Computed values

Rb3Na9Bi4 in Pm-3m
functional: r²SCAN+rVV10
formation energy: -0.50 eV per atom

Cu$_2$HgSe$_4$Ti in P-42m, no. 111
functional: DFT (r2SCAN)
formation energy: -0.66 eV per atom